DFT results

At the r²SCAN+D4 level, C₆Cl₂N₂S₄ (P2₁/c, monoclinic) (at p = 4 GPa) (remark: doubtful) shows an orientationally averaged effective hole mass (harmonic average) of 1.529 mₑ.
In the lab, Li2O (Fm-3m) at ambient pressure shows a density of 2.013 g/cm³ (given as specific gravity). According to HSE06, Li2O (Pnma) (at 8 GPa) has a unit-cell parameter a of 4.926 angstrom, a cell length b of 3.002 angstrom, a length of lattice vector c of 5.656 angstrom, a density ρ of 2.373 g/cm^3, an average distance from each atom to its closest neighbor of 1.897 angstrom and a minimum first-shell distance around O of 1.884 angstrom.